First-principles data

Task: estimate the PBEsol result for a neutral Pt vacancy in SrZr2Pt2 [I4/mmm] (25-atom cell, from the pure elements).
Answer: formation energy E$_f$ 4.55 eV

Q: What does r²SCAN+rVV10 give for V$_{\mathrm{Co}}^{0}$ (site 3 of 3) in intermetallic Co$_3$Ni$_5$ [Pmm2] (32-atom simulation cell, Co-rich chemical potentials) (remark: doubtful: it includes the strain energy of another functional's geometry)?
A: The formation energy E$_f$ is 1.75 eV.

Task: estimate the PBEsol result for a neutral Ta vacancy (next to 6 Ru and 8 Ta) in Ta2Ru [Cmcm] (36-atom cell, Ru-rich).
Answer: formation energy E$_f$ 1.68 eV

Q: What does r2SCAN give for V$_{\mathrm{S}}^{0}$ (site 8 of 9) in a sheet of Mo3 S9 Se1 W2 (30-site supercell, all Δμ = 0 relative to the elemental phases)?
A: The formation energy E$_f$ is 3.03 eV.

Task: estimate the PBEsol result for V$_{\mathrm{As}}^{0}$ in As1 B4 P2 Sb1 [P$\bar{4}$m2] (32-site supercell, all Δμ = 0 relative to the elemental phases).
Answer: formation energy E$_f$ 5.29 eV

Task: estimate the rVV10 result for a neutral Ge-on-Se antisite (site 3 of 5) in Ge8SSe7 [Cm] (32-atom cell, from the pure elements).
Answer: formation energy E$_f$ 2.05 eV

Task: estimate the PBEsol result for He$_{\mathrm{i}}^{0}$ in calcium lanthanum gallium silicide (CaLaGaSi) [Amm2] (28-site supercell, all Δμ = 0 relative to the elemental phases).
Answer: formation energy E$_f$ 0.95 eV

Task: estimate the optB88-vdW result for Sb$_{\mathrm{i}}^{0}$ in As2 Ga6 P1 Sb3 [Cm] (36-site supercell, all Δμ = 0 relative to the elemental phases) (remark: doubtful: it includes the strain energy of another functional's geometry).
Answer: formation energy E$_f$ 4.06 eV

Task: estimate the HSE06 result for V$_{\mathrm{Ag}}^{0}$ in intermetallic AgCu$_3$Al$_2$ [P3m1] (54-site supercell, all Δμ = 0 relative to the elemental phases) (remark: doubtful: it includes the strain energy of another functional's geometry).
Answer: formation energy E$_f$ 0.35 eV

Q: What does HSE06 give for Mg$_{\mathrm{Ni}}^{0}$ in intermetallic MgNi$_4$Al$_8$ [C2/m] (26-site supercell, all Δμ = 0 relative to the elemental phases) (remark: doubtful: it includes the strain energy of another functional's geometry)?
A: The formation energy E$_f$ is 2.72 eV.

Task: estimate the r2SCAN result for a neutral Fr interstitial in FrNiBr3 [P63/mmc] (30-atom cell, from the pure elements).
Answer: formation energy E$_f$ 0.69 eV

Task: estimate the PET-OMat-S (machine-learned potential) result for Au$_{\mathrm{Pd}}^{0}$ in intermetallic Pd$_3$Au$_3$Ag [P6$_3$/m] (28-site supercell, all Δμ = 0 relative to the elemental phases).
Answer: formation energy E$_f$ -0.05 eV